* tetragonal InPtTiLi (space group P4/nmm): r²SCAN density ρ 9.11 g/cc, formation energy with respect to competing phases 206 meV per atom, E_coh 4.13 eV atom⁻¹, total density of states (TDOS) at EF 0.36 per eV per atom
* orthorhombic HgKSbTe3 (space group Pmn21): r²SCAN density ρ 5.27 g/cc, formation energy with respect to competing phases 11 meV per atom, E_coh 2.25 eV atom⁻¹
* Ni2GeO4 (space group Fd-3m): r2SCAN+U density ρ 6.03 g/cc, formation energy with respect to competing phases -49 meV per atom
* orthorhombic Ni5Mn2Ti3Sb5 (space group Imm2): r²SCAN density ρ 7.42 g/cc, formation energy with respect to competing phases 0 meV per atom, E_coh 4.31 eV atom⁻¹, total density of states (TDOS) at EF 0.35 per eV per atom
* BeAlB3O7 (space group P-43m): r²SCAN density ρ 3.10 g/cc, formation energy with respect to competing phases -26 meV per atom, E_coh 6.66 eV atom⁻¹
* trigonal GaAsHI (space group P3m1): r2SCAN+rVV10 density ρ 4.61 g/cc, formation energy with respect to competing phases 51 meV per atom, E_coh 2.75 eV atom⁻¹
* L21 AlTiFe2: r²SCAN density ρ 6.38 g/cc, total density of states (TDOS) at EF 0.78 per eV per atom
* hexagonal Pd3BaSb5 (space group P6/mmm): r²SCAN density ρ 7.40 g/cc, formation energy with respect to competing phases 186 meV per atom, E_coh 3.44 eV atom⁻¹, total density of states (TDOS) at EF 0.52 per eV per atom
* GaSCl (space group P3m1): r2SCAN+rVV10 density ρ 3.26 g/cc, formation energy with respect to competing phases -29 meV per atom, E_coh 3.56 eV atom⁻¹
* monoclinic ordered Cd0.25Zn0.75Sb2 (space group P21): r2SCAN+rVV10 density ρ 5.59 g/cc, formation energy with respect to competing phases 22 meV per atom, E_coh 2.43 eV atom⁻¹
* rhombohedral Zn3Ge2Te5 (space group R3m): r2SCAN+rVV10 density ρ 5.86 g/cc, formation energy with respect to competing phases 25 meV per atom, E_coh 2.87 eV atom⁻¹
* SbBO4 (space group I41/amd): r²SCAN density ρ 6.06 g/cc, formation energy with respect to competing phases 91 meV per atom, E_coh 5.14 eV atom⁻¹
* tetragonal Tc4CrSi3 (space group I4/mcm): r²SCAN density ρ 8.38 g/cc, E_coh 5.75 eV atom⁻¹, total density of states (TDOS) at EF 0.709 per eV per atom
* Co3Ti15N11 (space group P4/mmm): r²SCAN density ρ 5.68 g/cc, formation energy with respect to competing phases 25 meV per atom, E_coh 6.30 eV atom⁻¹, total density of states (TDOS) at EF 0.40 per eV per atom
* monoclinic ordered Ga0.5Al0.5BO3 (space group P2/c): r²SCAN density ρ 4.08 g/cc, formation energy with respect to competing phases 214 meV per atom, E_coh 6.02 eV atom⁻¹
* orthorhombic CmTiO3 (space group Pnma): r²SCAN density ρ 9.48 g/cc, formation energy with respect to competing phases -18 meV per atom, E_coh 6.80 eV atom⁻¹, total density of states (TDOS) at EF 0.07 per eV per atom
* monoclinic TiAlLaBa3O8 (space group Pc): r²SCAN density ρ 5.42 g/cc, formation energy with respect to competing phases 21 meV per atom, E_coh 6.26 eV atom⁻¹
* monoclinic SnZn3Cs2Te6 (space group C2/c): r2SCAN+rVV10 density ρ 5.12 g/cc, formation energy with respect to competing phases -4 meV per atom, E_coh 2.81 eV atom⁻¹
* tetragonal Zn2Mg2Te3I2 (space group I-4m2): r2SCAN+rVV10 density ρ 4.53 g/cc, formation energy with respect to competing phases 35 meV per atom, E_coh 2.77 eV atom⁻¹
* rhombohedral Rb2HTeI (space group R3m): r2SCAN+rVV10 density ρ 3.55 g/cc, formation energy with respect to competing phases 44 meV per atom, E_coh 2.65 eV atom⁻¹
* Cs3AsTe3 (space group P21/c): r2SCAN+rVV10 density ρ 4.44 g/cc, formation energy with respect to competing phases 21 meV per atom, E_coh 2.77 eV atom⁻¹
* tetragonal InAsS4 (space group I-4): r²SCAN density ρ 3.33 g/cc, formation energy with respect to competing phases 75 meV per atom, E_coh 3.16 eV atom⁻¹
* triclinic Hf4Cr3Ag2Si3O24 (space group P1): r²SCAN density ρ 4.63 g/cc, E_coh 6.03 eV atom⁻¹
* hexagonal NbInS2 (space group P-6m2): r²SCAN density ρ 5.41 g/cc, formation energy with respect to competing phases -17 meV per atom, E_coh 4.73 eV atom⁻¹, total density of states (TDOS) at EF 0.38 per eV per atom
* clinopyroxene zinc metasilicate (space group C2/c): r²SCAN density ρ 4.24 g/cc, formation energy with respect to competing phases 28 meV per atom, E_coh 5.40 eV atom⁻¹ [observed: ZnSiO3 (ilmenite, R-3): density = 5.253 g/cm³ (X-ray density, powder X-ray diffraction)]
* trigonal PbSi2O6 (space group P-31m): r2SCAN+rVV10 density ρ 6.88 g/cc, formation energy with respect to competing phases 34 meV per atom, E_coh 5.66 eV atom⁻¹
* cubic NbB12 (space group Fm-3m): r²SCAN density ρ 3.74 g/cc, E_coh 6.24 eV atom⁻¹, total density of states (TDOS) at EF 0.13 per eV per atom
* monoclinic Pt3CaO6 (space group C2/m): r²SCAN density ρ 8.56 g/cc, formation energy with respect to competing phases 226 meV per atom, E_coh 4.63 eV atom⁻¹
* orthorhombic In6Cu2O5Br5 (space group Pmmn): r²SCAN density ρ 5.53 g/cc, formation energy with respect to competing phases 58 meV per atom, E_coh 3.58 eV atom⁻¹, total density of states (TDOS) at EF 0.07 per eV per atom
* monoclinic K2Cu2Se3O9 (space group P21/c): r2SCAN+U density ρ 4.21 g/cc, formation energy with respect to competing phases -6 meV per atom
* monoclinic Ti5Mg2N7 (space group C2/m): r²SCAN density ρ 4.80 g/cc, formation energy with respect to competing phases 0 meV per atom, E_coh 6.05 eV atom⁻¹, total density of states (TDOS) at EF 0.25 per eV per atom
* tetragonal PdMg5Si (space group P4/mmm): r²SCAN density ρ 3.15 g/cc, formation energy with respect to competing phases 73 meV per atom, E_coh 2.73 eV atom⁻¹, total density of states (TDOS) at EF 0.23 per eV per atom